Calculated properties

SnFeZnF$_6$ in C2, No. 5 / r2SCAN+U and HSE06 (remark: signs depend on the cell's orientation) / piezoelectric constant d34: 31.2 pC/N / piezoelectric constant d36: -16.6 pC/N
SbTeSe in C2/m, No. 12, hole-type charge carriers / HSE06 with spin–orbit coupling / thermoelectric power at room temperature and a carrier density of 1e+18 cm⁻³: 399 μV K⁻¹ / thermoelectric power at room temperature and a carrier density of 1e+19 cm⁻³: 242 μV K⁻¹ / thermoelectric power at room temperature and a carrier density of 1e+20 cm⁻³: 145 μV K⁻¹ / thermoelectric power at room temperature and a carrier density of 1e+21 cm⁻³: 63 μV K⁻¹
SnBeN$_2$ in Pna2$_1$, No. 33, hole-type charge carriers / HSE06 with spin–orbit coupling / thermoelectric power at 600 K and a carrier density of 1e+18 cm⁻³: 638 μV K⁻¹ / thermoelectric power at 600 K and a carrier density of 1e+19 cm⁻³: 442 μV K⁻¹ / thermoelectric power at 600 K and a carrier density of 1e+20 cm⁻³: 258 μV K⁻¹ / thermoelectric power at 600 K and a carrier density of 1e+21 cm⁻³: 126 μV K⁻¹
Mg2CdS3 in Fdd2, at 300 K / r2SCAN / cutoff frequency for 50% of the phonon heat transport: 32 cm-1 / cutoff frequency for 90% of the phonon heat transport: 123 cm-1
Zn$_7$Nb$_6$ in R$\bar{3}$m, No. 166 / r2SCAN / highest phonon frequency ω$_{max}$: 298 cm-1 / average phonon wavenumber: 174 cm-1 / Debye temp. (from avg. phonon frequency): 334 K / largest gap in the phonon spectrum: 0 cm-1 / energy of zero-point lattice vibrations: 32.3 meV per atom / c$_v$ at 298 K: 0.300 kJ/(kg K)
Yb2Sn2O7 in Fd-3m, at 600 K / r2SCAN / wavenumber below which modes carry 50% of the heat in a polycrystal with 100 nm grains: 55 cm-1 / wavenumber below which modes carry 90% of the heat in a polycrystal with 100 nm grains: 333 cm-1
TlCs$_2$Cl$_5$ in Pnma, No. 62 / r2SCAN+rVV10 (remark: has imaginary modes; without LO-TO splitting) / top zone-centre optical mode: 276 cm-1
Sr3FeN3 in Cmcm / r2SCAN / average phonon wavenumber: 261 cm-1 / Debye temp. (from avg. phonon frequency): 501 K / largest gap in the phonon spectrum: 168 cm-1 / energy of zero-point lattice vibrations: 48.6 meV per atom / c$_v$ at 298 K: 0.413 kJ/(kg K)
Bi$_3$Sr$_7$O$_2$ in I4/mmm, No. 139 / PBEsol with spin–orbit coupling / plasma frequency: 1.9 eV / rms electron speed at E$_F$: 0.34 ×10⁶ m/s / logarithmic moment ω$_{ln}$ of the Eliashberg function: 9.5 meV / Allen–Dynes root-mean-square phonon frequency ω$_2$: 15 meV / EPC constant λ × second moment of the phonon energy ⟨ω²⟩: 63 meV² / phonon energy at 50% of the integrated e-ph coupling strength λ: 9.0 meV
Ga$_2$SiTe in I$\bar{4}$2d, No. 122 / r2SCAN+rVV10 and r2SCAN / maximum longitudinal piezoelectric stress coefficient: 0.35 C/m² / piezoelectric coefficient d$_{33}$ maximized over crystal orientation: 3.9 pC/N / largest shear piezoelectric strain coefficient: 7.5 pC/N / magnitude of the piezoelectric charge constant under hydrostatic pressure: 0.0 pC/N / longitudinal piezoelectric g constant maximised over direction: 30.2 mV m/N / maximum k_t²: 0.8 %
cubic NiGdSb / r2SCAN and HSE06 / highest LO frequency of the IR-active modes: 180 cm-1
Heusler SnMnCo$_2$, T/K = 600 / r2SCAN (remark: metallic, and in good metals electrons carry most of the heat; by PBEsol, their part is 90 W/(m K) at 300 K; the lattice part leaves out scattering by electrons, so may be too high) / phononic part of the thermal conductivity: 8.9 W m-1 K-1 / lattice contribution to thermal conductivity in the isotopically pure limit: 9.0 W m-1 K-1 / lattice thermal conductivity including grain-boundary scattering (100 nm grains): 7.3 W m-1 K-1 / lattice thermal diffusivity: 2.9 mm²/s / heat capacity at constant volume (C$_v$): 3.08 MJ/(m³ K) / specific-heat-weighted anharmonic phonon linewidth in percent of frequency: 1.1
WNa$_6$P$_4$ in P6$_3$mc, No. 186 / r2SCAN / vibrational frequency with the highest IR intensity: 399 cm-1 / integrated IR intensity (strongest peak): 902 km/mol / sum of IR intensities: 3019 km/mol / highest LO frequency of the IR-active modes: 434 cm-1
Y$_4$C$_7$ in P2$_1$/c, No. 14, T/K = 600 / r2SCAN / median velocity of phonons carrying heat along the best-conducting direction: 2.1 km/s / median lifetime of the phonons responsible for heat conduction along the easiest heat-flow direction: 3.9 ps
GaCo$_2$Ta$_2$Sb in I$\bar{4}$2d, No. 122 / r2SCAN / root mean square atomic displacement (Ta, ∥ c, 298 K): 0.055 Å / root-mean-square displacement of tantalum perpendicular to the c axis at 298 K: 0.055 Å / root mean square atomic displacement (Co, ∥ c, 298 K): 0.057 Å / root-mean-square displacement of cobalt perpendicular to the c axis at 298 K: 0.057 Å / root mean square atomic displacement (Ga, ∥ c, 298 K): 0.062 Å / root-mean-square displacement of gallium perpendicular to the c axis at 298 K: 0.066 Å
ordered Ga$_{0.875}$Al$_{0.125}$P in F$\bar{4}$3m, No. 216 / r2SCAN / temperature derivative of the conduction band minimum energy at room temperature without thermal expansion: -0.18 meV/K / zero-point renormalization of the conduction band minimum at fixed lattice parameters: -39 meV / phonon-induced CBM shift at room temperature in a fixed cell: -74 meV